{"formula": "Ni2OSe", "sg": "P4/mmm", "xc": "revPBE", "remark": "doubtful", "net moment [μB/atom]": 0.28}
{"formula": "C2WZr", "sg": "Pmm2", "case": "[001] axis strained by -3%, remaining dimensions unchanged", "xc": "r2SCAN meta-GGA", "density of states within about 0.2 eV of the Fermi level [states/eV per atom]": 0.659, "mean Fermi velocity [10⁵ m/s]": 3.212, "energy relative to the unstrained cell [meV/atom]": 16.31, "uniaxial stress, positive in tension [GPa]": -14.85}